Calculated properties

1. Rb₃GdF₆ (C2): r²SCAN EFG Vzz (Gd) -3.80 ×10²¹ V/m², asymmetry parameter of the electric field gradient at Gd 0.30, Gd quadrupolar coupling magnitude 117 MHz, frequency of the uppermost Gd NQR line 59.2 MHz
2. LaYRhCu (Amm2): r²SCAN EFG Vzz (La) 0.94 ×10²¹ V/m², asymmetry parameter of the electric field gradient at La 0.48, La quadrupolar coupling magnitude 4.70 MHz, frequency of the uppermost La NQR line 0.984 MHz, EFG Vzz (Y) 0.57 ×10²¹ V/m², asymmetry parameter of the electric field gradient at Y 0.77
3. SnNbTe₂ (P-6m2): r²SCAN+rVV10 EFG Vzz (Sn) 9.89 ×10²¹ V/m², asymmetry parameter of the electric field gradient at Sn 0.00, EFG Vzz (Nb) -5.41 ×10²¹ V/m², asymmetry parameter of the electric field gradient at Nb 0.00, Nb quadrupolar coupling magnitude 41.9 MHz, frequency of the uppermost Nb NQR line 6.98 MHz
4. CdTaO₃F (P2₁/m): r²SCAN EFG Vzz (Cd) -13.3 ×10²¹ V/m², asymmetry parameter of the electric field gradient at Cd 0.70, EFG Vzz (Ta) 9.63 ×10²¹ V/m², asymmetry parameter of the electric field gradient at Ta 0.15, Ta quadrupolar coupling magnitude 738 MHz, frequency of the uppermost Ta NQR line 158 MHz